Calculated properties

compound; case; theory; remark; result
interstitially incorporated N2 molecule in amorphous indium-gallium oxide (In:Ga molar ratio of 3:1); located by a void, where at net charge 0 it sits as N2 in molecular form, one N free of metal bonds and the other forming a 2.51 Å In–N bond, electron chemical potential at the CBM, referred to gaseous N2; HISS; "a learned potential made the glass; not checked against measurements; without dispersion; one site in one model"; formation energy in charge state 0 1.28 eV
interstitial O in amorphous In-Zn oxide (In:Zn = 1:1); at a site where it rests at charge 0 as a peroxide ion, with O bonded to Zn at 1.94 Å, In at 2.22 Å, Zn at 2.38 Å, and O bonded to Zn at 1.95 Å, In at 2.28 Å, Zn at 2.47 Å, Fermi level at the conduction band minimum, against ½O2; HISS; "a learned potential made the glass; not checked against measurements, and a related check on crystals missed; one site in one model"; "formation energy in charge state 0 1.00 eV; formation energy in charge state -2 -0.89 eV"
interstitially incorporated N2 molecule in amorphous gallium-zinc oxide (Ga:Zn molar ratio of 1:1); located by a void, where at net charge 0 it sits as N2 in molecular form, one N free of metal bonds and the other forming a 2.21 Å Zn–N bond, electron chemical potential at the CBM, referred to gaseous N2; HISS; "a learned potential made the glass; not checked against measurements; without dispersion; one site in one model"; formation energy in charge state 0 0.79 eV
F_O in amorphous In-Zn oxide (In:Zn = 1:3); mean for 3 sites with 1 indium and 3 zinc next to the defect anion, Fermi level at the bottom of the conduction band, ½F2 and ½O2 as references; HSE; "a learned potential made the glass; not checked against measurements; some sites trap no further electrons"; formation energy in charge state +1 -0.85 eV